Adsorbed S* on the (111) facet of Cu [Fm3̄m] (unreconstructed, with the A step (close-packed, with a square microfacet), on the vicinal (557) surface with terraces 12.4 Å wide, one S per 7.6 Å of step, with S in the terrace's middle, in an fcc hollow, bonded to 3 Cu of the terrace) was studied in PBEsol (remark: converged only to about 0.04 eV), where its change in the work function from the clean surface's equals 0.19 eV.